Simulation summary

- Ti2PbBaO6 in P4mm, #99: PBE0 (remark: doubtful: it includes the strain energy of another functional's geometry) mixing enthalpy with respect to P4mm PbTiO3 and P4mm BaTiO3 6.210 meV per atom
- wurtzite BAs, Te on the As site (TeAs), 1-in-18 replacement: r²SCAN+D3(BJ) calculated max. energy gap near E_F 1.246 eV, calculated E_gap (HOMO-LUMO) 0.000 eV [observed: undoped BAs (cubic, F-43m): band gap 1.81 eV]
- SnZrN2Cl2 in C2/m, #12, ultrathin sheet, 1L: HSE06@PBE ionization potential 7.86 eV
- MoW3Se6Te2 in Pmm2, #25, As on the Se site (AsSe) (site 3 of 3), 1-in-12 replacement: PBE+D3(BJ) (remark: doubtful: the moment doesn't fit the electron count, so bands are partly filled on this k-mesh) total spin moment m_s of the cell 0.585 μB, maximum atom-resolved spin moment 0.099 μB
- Ni2PdPtSi2Ge2 in Pm, #6: DFT (PBEsol) density of states within about 0.4 eV of the Fermi energy 0.325 states/eV per atom, mixing enthalpy with respect to Pm PtPdNi2Ge4 and Pm PtPdNi2Si4 10.42 meV per atom
- Zn3CdMg2O6 in P3m1, #156, neutral antisite Zn on the Cd sublattice (ZnCd), 48-atom host supercell: DFT (PBEsol) calculated max. energy gap near E_F 1.414 eV, calculated E_gap (HOMO-LUMO) 1.414 eV
- InGaSe2 in P63mc, sheet, 2 layers: HSE06@PBE calculated E_gap 1.68 eV
- PbSn3Se4 in Pm-3m, #221, In on the Sn site (InSn), 1-in-12 replacement: DFT (PBEsol) (remark: doubtful) total spin moment m_s of the cell 0.213 μB, maximum atom-resolved spin moment 0.035 μB
- Hf2TiZr3N4 in Cm: PET-OMat-S (machine-learned potential) bulk modulus 177 GPa
- Li2Ca, (10-10) thin film, thickness ≈ 11 Å, Ba substituted for the outermost Ca: DFT (PBE) work function φ 2.15 eV
- (0 1 0) Ge5SSe2Te2 surface in Cm, #8, 6.0 Å thick: DFT-LDA (remark: doubtful: the cell's symmetry or starting geometry may have kept it from a lower structure) electron affinity 4.37 eV
- Ru2NbTi, (110) thin film, thickness ≈ 9 Å, Ir substituted for the outermost Ru: DFT (PBE) work function φ 4.40 eV
- ZrS2 in P-3m1, #164, ultrathin sheet, 3-layer: HSE06@PBE electron affinity 4.94 eV
- InAl3As4 in Cm, (010) surface, 8.2 Å film: r2SCAN meta-GGA electron affinity 3.72 eV
- FeNbSe4 in Cm, sheet, 1 layer: r²SCAN+rVV10 (remark: doubtful: it includes the strain energy of another functional's geometry) cleavage energy E_cl 0.33 J/m2
- (11-20) PbSnGe2 surface in R3m, #160, 4.5 Å thick: DFT-LDA ionization potential 4.57 eV
- CrOCl in Pmmn, #59, ultrathin sheet, 1L: rev-vdW-DF2 ionization potential 5.82 eV
- (1 0 0) ZrSiO4 surface in I-4m2, #119, 5.6 Å thick: DFT (PBE) (remark: doubtful: it includes the strain energy of another functional's geometry) E_surf 0.61 J/m2
- skutterudite CoP3: LAK (remark: doubtful) density of states within about 0.4 eV of the Fermi energy 0.021 states/eV per atom
- (10-10) MoN surface in P63/mmc, #194, 7.4 Å thick: DFT (PBEsol) work function φ 4.81 eV [observed: MoN (phase not stated): work function 5.33 eV (capacitor top electrode material)]
- Co6NbGe6 in P6/mmm, #191: r2SCAN meta-GGA density of states within about 0.4 eV of the Fermi energy 0.589 states/eV per atom
- NiAsSe3 in C2/m, #12: rev-vdW-DF2 cell parameter a 6.515 Å, lattice parameter b 11.10 Å, c-axis lattice parameter 6.160 Å, mass density 5.863 g/cm3, average nearest-neighbour interatomic distance 2.441 Å, β (conventional cell) 109.5 °
- Sn2Hf4SiGeO16 in P-4m2, #115: DFT (PBE) (remark: doubtful: it includes the strain energy of another functional's geometry) heat of formation -2.55 eV per atom
- Ni2Cu3CoRh2 in Fmm2, #42: DFT (PBEsol) calculated E_gap 0.00 eV